First-principles data

Compound; Case; Method; Remark; Log10 of the net rate per site in s⁻¹, ignoring competing reactions (150 °C); Log10 of the net rate per site in s⁻¹, ignoring competing reactions (250 °C); Log10 of the net rate per site in s⁻¹, ignoring competing reactions (350 °C)
clean ruthenium (0001) surface; "reaction Ru(PhEt)(Et-chd) → Ru(PhEt)* + Et-chd* (Ru(PhEt)(Et-chd) = (1-ethyl-1,4-cyclohexadiene)(ethylbenzene)ruthenium) at a full inhibitor layer of ethanol (bound by EtOH → C2H5O* + ½ H2; 5.7 per nm²), less one molecule per cell,, surface cell area 1.57 nm², p = 10 Pa"; transition-state theory on optB88-vdW//r2SCAN+rVV10; "not checked against measurements; a by-product's leaving isn't counted; from a constrained structure, not a true saddle; the inhibitors move aside, over an unknown barrier; the product can fall back, so it assumes a further step that takes 1 s; the top may be a constrained point on the way into the layer; with estimated vibrations"; -20.5; -19.4; -18.6